Simulation summary

With r2SCAN+rVV10, we obtain for the reaction O-B(OMe)2* + H2O → O-B(OH)(OMe)* + MeOH (co-reactant's ligand exchange; following O-H* + B(OMe)3 → O-B(OMe)2* + MeOH; the grafted B is bonded to one O of the surface) on α-cristobalite SiO2(101) with a single-silanol density of 4.9 nm⁻² (1.63 nm² supercell) a highest occupied level of the slab (after the step, with any gaseous product gone, relative to vacuum) of -7.75 eV, a lowest unoccupied level of the slab (after the step, with any gaseous product gone, relative to vacuum) of -1.64 eV and a change in the cell's outward dipole (after the step, with any gaseous product gone, from the surface before the step) of -0.33 e Å.
With r2SCAN+rVV10, we obtain for the etch step (*Ge)(*GeH)GeCl2 → the surface without it + GeCl2(g) (GeCl2 leaving; once the site has reacted with 1 HCl) on Ge(110), with one H on each top Ge atom (1.36 nm² cell) (remark: its k-points omit Γ, so the gap may be too wide) a highest occupied level of the slab (before the step, relative to vacuum) of -5.36 eV, a lowest unoccupied level of the slab (before the step, relative to vacuum) of -3.64 eV and a highest occupied level of the slab (after the step, with any gaseous product gone, relative to vacuum) of -5.02 eV.